Calculated properties

C–H bond cleavage in adsorbed 1,3-cyclohexadiene to give cyclo[CH₂CHCHCHCHCH]* and H* on Ru(10-15), chd: 1,3-cyclohexadiene by rev-vdW-DF2 => TS C···H distance (bond cleavage) 1.44 angstrom, magnitude of the TS imaginary frequency with the slab atoms held fixed 585 cm⁻¹, Bader charge on the adsorbate in the transition state (net) -0.25 e, zero-point energy correction to the forward activation energy -0.12 eV
splitting of cyclo[CH₂CH₂CH₂CHCHCH] into cyclohexa-1,3-diene and atomic hydrogen on rhodium (211) (all species adsorbed), chd: 1,3-cyclohexadiene by rev-vdW-DF2 => TS C···H distance (bond cleavage) 1.46 angstrom, magnitude of the TS imaginary frequency with the slab atoms held fixed 725 cm⁻¹, Bader charge on the adsorbate in the transition state (net) -0.02 e, zero-point energy correction to the forward activation energy -0.14 eV
elementary step Mo(CH₂CHCH₂)₄* + O* → Mo(CH₂CHCH₂)₃(CH₂CHCH)* + OH* on Mo(110) by rev-vdW-DF2 => TS C···H distance (bond cleavage) 1.53 angstrom, H-O bond length in the transition state (forming bond) 1.24 angstrom, magnitude of the TS imaginary frequency with the slab atoms held fixed 1414 cm⁻¹, Bader charge on the adsorbate in the transition state (net) -2.61 e, zero-point energy correction to the forward activation energy -0.01 eV